Relaxed structures from a DFT study of the reaction Rh(cyclo[CCH2CH2CHCHCH2CH2CH])* → Rh* + cyclo[CCH2CH2CHCHCH2CH2CH]* on Rh(211) precovered with 15.0 O per nm²

They can include metastable forms and reference structures, such as a clean host or a free molecule. Learned potentials proposed many of the starting structures, and made any amorphous part.

A slab (O16Rh72), relaxed in rev-vdW-DF2 with the first 36 atoms held:
88
Lattice="10.4379 0 0 -2.0876 10.227 0 0 0 27.5" pbc="T T F"
Rh 9.394 0.852 6
Rh 7.307 2.557 6
Rh 5.219 4.261 6
Rh 3.131 5.966 6
Rh 1.044 7.67 6
Rh -1.044 9.375 6
Rh 3.479 0 6.778
Rh 1.392 1.704 6.778
Rh -0.696 3.409 6.778
Rh 7.654 5.114 6.778
Rh 5.567 6.818 6.778
Rh 3.479 8.523 6.778
Rh 5.915 0.852 7.556
Rh 3.827 2.557 7.556
Rh 1.74 4.261 7.556
Rh -0.348 5.966 7.556
Rh 8.002 7.67 7.556
Rh 5.915 9.375 7.556
Rh 0 0 8.334
Rh 8.35 1.704 8.334
Rh 6.263 3.409 8.334
Rh 4.175 5.114 8.334
Rh 2.088 6.818 8.334
Rh 0 8.523 8.334
Rh 2.436 0.852 9.112
Rh 0.348 2.557 9.112
Rh 8.698 4.261 9.112
Rh 6.611 5.966 9.112
Rh 4.523 7.67 9.112
Rh 2.436 9.375 9.112
Rh 6.959 0 9.89
Rh 4.871 1.704 9.89
Rh 2.783 3.409 9.89
Rh 0.696 5.114 9.89
Rh -1.392 6.818 9.89
Rh 6.959 8.523 9.89
Rh 9.388 0.86 10.648
Rh 1.059 7.663 10.624
Rh 7.293 2.546 10.685
Rh 5.211 4.251 10.686
Rh 3.138 5.965 10.674
Rh -1.033 9.384 10.656
Rh 3.48 0.001 11.431
Rh 1.392 1.696 11.435
Rh 9.73 3.406 11.424
Rh 7.647 5.111 11.432
Rh 5.571 6.81 11.437
Rh 3.481 8.522 11.427
Rh 5.894 0.827 12.193
Rh 3.808 2.535 12.2
Rh 1.732 4.233 12.173
Rh -0.356 5.958 12.176
Rh 8.005 7.694 12.17
Rh 5.913 9.368 12.179
Rh 0.003 8.518 12.921
Rh 2.011 6.836 12.977
Rh -2.053 10.145 12.971
Rh 8.299 1.635 13.054
Rh 6.207 3.344 13.085
Rh 4.127 5.061 13.058
Rh 2.419 0.839 13.825
Rh 2.457 9.409 13.816
Rh 0.395 2.645 13.897
Rh 8.768 4.37 13.877
Rh 6.746 6.12 13.916
Rh 4.669 7.83 13.882
O 9.713 1.084 14.338
O 3.391 6.385 14.3
O 7.584 2.88 14.411
O 5.514 4.652 14.385
O 0.804 7.452 14.622
Rh 0.712 5.271 14.66
Rh -1.183 6.978 14.682
Rh 7.008 0.082 14.849
Rh 4.829 1.708 14.758
Rh 2.79 3.519 14.824
Rh 7.192 8.713 14.926
O 3.628 0.204 15.225
O 1.658 1.978 15.248
O 3.699 8.862 15.249
O -0.4 3.799 15.287
O 8.047 5.583 15.29
O 5.951 7.28 15.285
O -1.615 8.445 15.816
O 4.266 3.106 15.903
O 2.13 4.953 15.861
O 6.267 1.414 15.956
O 6.337 9.971 16.048
